Calculated properties

Compound  Space group  Case  Method  Limiting injection barrier from cubic SiC (HSE06) [eV]
Ag1 O6 Tl1 V2 (100) surface  C2/c  against: SiC  band alignment (HSE06, as a correction to r²SCAN)  -0.03